crystal & symmetry & system & theory & result \\
\hline
Hg1 Se1 Sn1 Te1 & Ima2, no. 46 & P = 3 GPa & GGA-PBE & first-shell Se bond distance (max.) 2.976 Å; ΔV/V -10.89 % \\
Cd3 S5 Se1 Zn3 & Cm, no. 8 & +1% isotropic strain within the (001) plane & GGA-PBEsol & first-shell Se bond distance (max.) 2.602 Å; (001) out-of-plane strain -0.958 % \\